DFT results

N12 predicts that Mg2Zn5Hg3S6Se4 (space group C2) (remark: doubtful: it includes the strain energy of another functional's geometry) has an energy of mixing from MgZn4S3Se2 and MgHg4S3Se2 in the I-4m2 structure of 2.720 meV/atom.